Computed values

Compound & Space group & Functional & Result \\
\hline
Ca$_3$GeN$_3$ & R$\bar{3}$, no. 148 & a calculation of effective masses (r²SCAN on HSE06's structure, without spin-orbit coupling) & hole effective mass in the lightest direction 0.69 m_e; effective hole mass m$_h$* along the direction of largest mass 3.32 m_e; VB1–VB2 splitting at the VBM 1.13 eV; minimum interband spacing to the next-higher band over near-edge electron states 2.09 eV; minimum energy spacing between the highest and second-highest valence bands near the band edge 0.94 eV \\
BaSeCl$_6$ & R$\bar{3}$m, no. 166 & DFT-LDA & TD-DFT optical penetration depth δ$_p$ at λ = 30.4 nm 152.7 nm; TD-DFT optical penetration depth δ$_p$ at λ = 58.4 nm 8.0 nm; 30.4 nm reflectivity calculated with time-dependent DFT 0.47 %; 58.4 nm reflectivity calculated with time-dependent DFT 14.6 %; attenuation length at λ = 30.4 nm normalized to its value at λ = 58.4 nm 19.0 \\